(HNO3)(XeF2) [Pnma]
functional: r2SCAN+rVV10
energy above hull: 136 meV/atom
cohesive energy: 2.76 eV/atom
density: 3.46 g/cm³
formation energy with spin-orbit coupling: -0.588 eV/atom